First-principles data

Formula  Symmetry  System  Method  Result
CN  Pnnm  +0.5% uniaxial strain along [010]  HSE06 hybrid DFT  lowest optical phonon at the zone centre (negative if imaginary) 301.5 cm⁻¹
HfTe2  P-3m1  at 1 GPa  HSE06+D3(BJ)  lowest optical phonon at the zone centre (negative if imaginary) 107.5 cm⁻¹
Cs2Ca2AsP  P4mm  -  DFT (PBEsol)  shear modulus (Hill average) 11.98 GPa; Young's modulus (Hill average) 30.60 GPa; elastic constant C11 47.67 GPa; elastic constant C12 7.78 GPa; elastic constant C13 14.84 GPa
AgCuZnGeS4  I-4  -  HSE06 hybrid DFT  formation energy -0.52 eV per atom
In3BiTe4  I4/mmm  -  PET-OMat-S (machine-learned potential)  formation energy -0.25 eV per atom
MgPd2Cu  Fm-3m  -  r2SCAN meta-GGA  electron-phonon coupling constant λ 0.097; electrons' mean free path at 300 K 48.47 nm
TiMoCu2  Imm2  -  vdW-DF-cx  density of states within about 0.2 eV of the Fermi level 1.182 states/eV per atom; mean Fermi velocity 1.840 10⁵ m/s
Mg4SbAs7  P1  -  r2SCAN meta-GGA  electron effective mass 0.46 electron masses